compound; theory; remark; longest Si-Cl bond length within the adsorbate [Å]
SiCl₂OC(CH₃)(CHC(CH₃)(O)) surface species on (011)-oriented, Si-terminated PtSi (axes chosen so that b < a < c); rev-vdW-DF2; some starts fell apart, so it may be short-lived; 2.08